Calculated properties

DyNi2P2 (space group I4/mmm, tetragonal); GGA-PBEsol; DOS near EF (about ±0.2 eV): 1.652 states/eV per atom; degree of spin polarisation around EF: -77.77 %; largest local spin magnetic moment μ_spin: 4.629 Bohr magnetons